Simulation summary

compound; space group; functional; result
Pt2PdIn; P21/m; r²SCAN; electronic density of states N(EF) with SO coupling 0.41 per eV per atom
Ni3Ir intermetallic; Cmmm; r²SCAN; "electronic density of states N(EF) with SO coupling 1.02 per eV per atom; spin-orbit-corrected cohesive energy E_coh 5.02 eV/atom"
Ca2Pt2Bi intermetallic; C2/c; r²SCAN; electronic density of states N(EF) with SO coupling 0.41 per eV per atom
SrAg2SnSi; I4mm; r²SCAN; electronic density of states N(EF) with SO coupling 0.30 per eV per atom
NbW14Mo; Cmmm; r²SCAN; electronic density of states N(EF) with SO coupling 0.34 per eV per atom
calcium gold silicide CaAu5Si2; Immm; r²SCAN; electronic density of states N(EF) with SO coupling 0.29 per eV per atom
CaTi2Ir3 intermetallic; P4/mmm; r²SCAN; "electronic density of states N(EF) with SO coupling 0.50 per eV per atom; spin-orbit-corrected cohesive energy E_coh 5.89 eV/atom"
DyPo; Fm-3m; r2SCAN+rVV10; electronic density of states N(EF) with SO coupling 0.64 per eV per atom